According to PBEsol, substitutional S on Si sites at the Σ11 (113)[1-10] symmetric tilt grain boundary of fluorite-type CoSi2 (one segregated atom for every 0.94 nm² of boundary) (remark: not checked against measurements) has an E_seg at the most stable segregation site, relative to a substitutional site in bulk CoSi2 (negative if bound) of -0.38 eV.
According to r2SCAN, substitutional Sb on the Si site at the Si-terminated CoSi2(111)/N-terminated WC-type TaN(0001) coincidence interface (substitutional at the Si site under greatest compression, 0.86 nm² per solute, 7:12 supercell matching, rotation 10.9°, in-plane strain in TaN of -2.2% and -2.2%) (remark: not checked against measurements; an idealized interface, with no sites tried inside the TaN; a lower structure may exist; the clean interface may be only metastable; the solute relaxes over 1 Å off that site) has an E_seg vs. substitutional solute in bulk CoSi2 (E_seg < 0: segregation favored) of 0.80 eV.